Simulation summary

Q: What does HSE06 hybrid DFT give for Ga_As near the Al2O3/cation-terminated In0.5Ga0.5As(001) interface ((2 Ga, 2 In)-coordinated site in In0.5Ga0.5As, d = 0.7 Å from interface 2, lower cation-terminated (001) face in contact with Al2O3) (remark: one site in one model; a metastable level; includes a wider rearrangement of the stack; the defect moves or rebonds away from this site; not converged with the cell's size; this method missed its lab check)?
A: The (+1/0) charge transition level above the VBM of In0.5Ga0.5As is 0.40 eV, the CTL (+1/0) depth below the In0.5Ga0.5As CBM is 0.12 eV, the thermodynamic transition level ε(+1/0) relative to the valence band maximum of amorphous Al2O3 is 2.33 eV and the conduction band minimum of amorphous Al2O3 minus the (+1/0) charge transition level is 3.11 eV.